Calculated properties

With GGA-PBE, we obtain for homoepitaxial growth of Rh on Rh(100) at 750 K with a flux of 25 ML s⁻¹ a terrace migration energy Em of 0.912 eV and a barrier for diffusion down a step of 1.21 eV.